r²SCAN predicts that intermetallic Y₂InSn₂ in No. 127 has a bandgap calculated with spin–orbit coupling (SOC) of 0.00 eV.
r²SCAN gives Ag₂MoI₄O₁₄ in No. 15 an O 2p PDOS per atom integrated over occupied states of 4.8 and a centroid of the occupied O 2p PDOS (E_VBM = 0) of -3.52 eV.
r2SCAN+rVV10 shifted to the HSE06 gap gives Cu2MnSiTe4 in I-42m a n_⊥c (λ = 589 nm) of 3.63 and a n (E ∥ c, λ = 589 nm) of 3.89.
HSE gives MgV2Ir3Sb3 in Cc a computed smallest direct band-gap energy E_g,dir of 1.18 eV, a bandgap calculated with spin–orbit coupling (SOC) of 1.05 eV and a computed minimum direct band gap with spin-orbit coupling of 1.14 eV.